First-principles data

When the reaction N-H* + Hf(MeCp)2Me(OMe) → N-Hf(MeCp)2(OMe)* + CH4 (Hf(MeCp)2Me(OMe) = methoxo(methyl)bis(methylcyclopentadienyl)hafnium) on NH₂-terminated α-cristobalite SiO₂(101) (4.9 NH₂/nm²) (1.63 nm² supercell) is calculated with r²SCAN+rVV10 (remark: the slab has a lower form; the surface is metastable, as it has a lower form), the d_Hf-N (new bond, product state) is 2.10 Å.
We ran transition-state theory on r²SCAN+rVV10 on tricarbonyl(trimethylenemethane)ruthenium adsorbed on a full inhibitor layer of (dimethylamino)trimethylsilane (bound by SiMe3(NMe2) → SiC5H14N* + ½ H2; 2.0 per nm²), less one molecule per cell, on bare Cu(100) (1.01 nm² cell) (remark: not checked against measurements; with estimated vibrations) and found that its Arrhenius activation energy of molecular desorption at 250 °C is 1.54 eV, its log10 A (s⁻¹), molecular desorption, 250 °C is 17.9, its common logarithm of k_des in s⁻¹ for the molecularly adsorbed species leaving intact at 150 °C is -0.5, its common logarithm of k_des in s⁻¹ for the molecularly adsorbed species leaving intact at 250 °C is 3.0 and its common logarithm of k_des in s⁻¹ for the molecularly adsorbed species leaving intact at 350 °C is 5.4.
We ran r²SCAN+rVV10 on the reaction [C6H5FN]* + Ru(tmm)(CO)3 → [C6H5FN]Ru(tmm)(CO)2* + CO (Ru(tmm)(CO)3 = tricarbonyl(trimethylenemethane)ruthenium) at a full inhibitor layer of FC6H4NH2 (bound by FC6H4NH2 → C6H5NF* + ½ H2; 2.5 per nm²), less one molecule per cell, on clean (0001) facet of Ru (1.57 nm² supercell) (remark: not checked against measurements; from a constrained structure, not a true saddle) and found that its energy of the transition state with respect to the separated reactants is 0.56 eV and its surface reaction barrier starting from the adsorbed state is 1.12 eV.
When the reaction LaCp3 → La(C5H5)2* + C5H5* (LaCp3 = tris(cyclopentadienyl)lanthanum) on amorphous HfO2 with 6.7 OH per nm² (1.19 nm² cell) is calculated with HSE06-D3(BJ)//r²SCAN+rVV10 (remark: r2SCAN+rVV10 missed its lab check on barriers; one patch of a glass that a learned potential made), the surface reaction barrier starting from the adsorbed state is 0.66 eV and the energy of the transition state with respect to the separated reactants is -1.18 eV.
When the reaction Ru(C6H6)* + H2 → RuH(C6H6·H)* on hydroxylated monoclinic ZrO2(-111), with 4.5 bridging OH per nm², carrying the product of Ru(C6H6)(chd) → Ru(C6H6)* + chd (1.33 nm² supercell) is calculated with r²SCAN+rVV10 (remark: not checked against measurements; a lower path may exist), the surface reaction barrier starting from the adsorbed state is 0.46 eV and the energy of the transition state with respect to the separated reactants is 0.28 eV.
When (1,3-cyclohexadiene)(p-cymene)ruthenium adsorbed on a full inhibitor layer of acetic acid (bound by AcOH → C2H3O2* + ½ H2; 5.6 per nm²), less one molecule per cell, on clean TiN(100) surface (1.78 nm² supercell) is calculated with rev-vdW-DF2//r²SCAN+rVV10 (remark: not checked against measurements), the adsorption energy for molecular (undissociated) adsorption, negative if favourable is -0.87 eV.
When MoO2Cl2 adsorbed on a full inhibitor layer of (dimethylamino)trimethylsilane (bound by SiMe3(NMe2) → SiC5H14N* + ½ H2; 2.0 per nm²), less one molecule per cell, on clean (111) facet of Rh (0.99 nm² slab cell, gas phase at 10 Pa) is calculated with transition-state theory on optB88-vdW//r²SCAN+rVV10 (remark: not checked against measurements; its electronic state is in doubt; r2SCAN+rVV10's magnetism here may be an artefact; with estimated vibrations), the log10 of the equilibrium fractional coverage of the molecular (non-dissociated) precursor state at 400 °C, ignoring its reactions is 0.0.
We ran r²SCAN+rVV10 on the reaction BuSH → SBu* + H* (by S-H scission, on the surface's metal atoms; BuSH = butanethiol) on bare cubic-phase TaN(100) with a distortion (1.54 nm² supercell) (remark: a structure isn't fully relaxed; the ideal slab's distortion is peculiar to this cell) and found that its S–H separation at the saddle point for the bond that breaks is 1.59 Å, its lower bound for the imaginary normal-mode frequency of the first-order saddle point is 797 cm⁻¹ and its ZPE correction to the transition-state energy, relative to the separated reactants is -0.10 eV.
When Ge2H6 adsorbed on H-passivated Si(110) with a single H bonded to every outermost Si atom (1.25 nm² slab cell, gas phase at 10 Pa) is calculated with transition-state theory on HSE06-D3(BJ)//r²SCAN+rVV10 (remark: not checked against measurements), the log10 of the equilibrium fractional coverage of the molecular (non-dissociated) precursor state at 250 °C, ignoring its reactions is -8.5.
We ran transition-state theory on rev-vdW-DF2//r²SCAN+rVV10 on the reaction C2H5O* + H2 → EtOH + H* at a full inhibitor layer of ethanol (bound by EtOH → C2H5O* + H*; 5.1 per nm²) on clean (001) surface of C54-TiSi₂ (1.57 nm² slab cell, gas phase at 10 Pa) (remark: r2SCAN+rVV10 missed its lab check on layers' densities and losses; the reference surface relaxed to a lower form; the slab has a lower form; the surface rearranged as it relaxed) and found that its Arrhenius parameter E_a for the rate constant from the adsorbed state at 250 °C is 0.80 eV, its log10 of the surface reaction rate constant relative to the adsorbed state, k in s⁻¹, T = 250 °C is 0.8 and its log10 γ (γ = reaction probability per collision) at 250 °C is -12.7.
We ran ωB97M-V//r²SCAN+rVV10 on H2O adsorbed on a full inhibitor layer of 1,2,4-triazole (bound by triazole + NH2* → C2H2N3* + NH3; 3.4 per nm²) on amorphous Si3N4 with 4.3 NH2 and 4.3 NH per nm² (1.16 nm² cell) (remark: r2SCAN+rVV10 missed its lab check on layers' densities and losses; one patch of a glass that a learned potential made; the slab has a lower form) and found that its adsorption energy for molecular (undissociated) adsorption, negative if favourable is -0.79 eV.
We ran transition-state theory on rev-vdW-DF2//r²SCAN+rVV10 on the reaction MoO2Cl2 → MoO2Cl* + Cl* at a full inhibitor layer of pinacolborane (bound by HBpin → BC6H12O2* + ½ H2; 2.6 per nm²), less one molecule per cell, on clean (110) facet of Mo (1.54 nm² slab cell, gas phase at 10 Pa) (remark: not checked against measurements; the product can fall back, so it assumes a further step that takes 1 s; with estimated vibrations) and found that its log10(r_net / s⁻¹) per site at 250 °C, competing reactions neglected is 0.5, its log10(r_net / s⁻¹) per site at 400 °C, competing reactions neglected is 0.4 and its log10(r_net / s⁻¹) per site at 550 °C, competing reactions neglected is 0.3.